Simulation summary

crystal & space group & system & functional & substitution energy E$_{sub}$ [eV] \\
\hline
BiGaO$_{3}$ & R-3 & S$_{O}$ defect, on 1 of 24 sublattice sites & DFT (PBEsol) & 2.2 \\